Within r²SCAN+rVV10, the (201) surface of orthorhombic Ba2TiAs3 (Cmcm) (outermost layer Ba, subsurface As) is found to have a surface energy per unit area of 0.65 J m-2. The (010) surface of orthorhombic Ba2MnScS5 (Cmc21) (outermost layer S, subsurface S and Mn) was studied in r²SCAN+rVV10, where its surface energy per unit area equals 0.62 J m-2. The (001) surface of tetragonal Al2AsP (I-42d) (outermost layer a half layer of Al, subsurface AsP) was studied in r²SCAN, where its surface energy per unit area equals 1.35 J m-2. Within r²SCAN, the (100) surface of monoclinic Au3SnP7 (P21/m) (outermost layer Au2Sn, subsurface 2 P) is found to have a surface energy per unit area of 0.60 J m-2.